Simulation summary

crystal & symmetry & theory & formation energy per atom [eV per atom] \\
\hline
TmBiTe3 & R-3m & r2SCAN+U+rVV10 & -0.91 \\
PtGe2 & Pnnm & r2SCAN+rVV10 & -0.33 \\
BaAl2Si2 & Pnma & r2SCAN & -0.37 \\
Sc3SbO7 & C2221 & r2SCAN & -3.10 \\
Ba16RhZr3Ti12O48 & R3m & r2SCAN & -3.34 \\
HfCoAl2 & Cmcm & LDA & -0.58 \\
La2AlGe3 & Imm2 & r2SCAN & -0.77 \\
InTa3O9 & C2/c & HSE06 & -2.54 \\